Simulation summary

- Se4TeV, two-dimensional (2D) nanosheet: HSE06 ionization potential 5.2 eV
- AuCu2Zn in I4/mmm, Ga_Au defect, site fraction 1/8: r²SCAN substitution energy 0.1 eV
- wolframite-type GaO4Ta, Re_Ta defect, site fraction 1/4: HSE06 lattice constant a 4.575 Å, lattice constant b 5.549 Å, lattice constant c 4.986 Å, mean distance from the doped site to its 6 nearest neighbours 1.964 Å, change in volume per atom -0.411 %
- HfTi5V2N4 in Pm: r²SCAN lattice constant a 6.879 Å, lattice constant b 3.019 Å, lattice constant c 7.049 Å, β of the conventional cell 91.55 °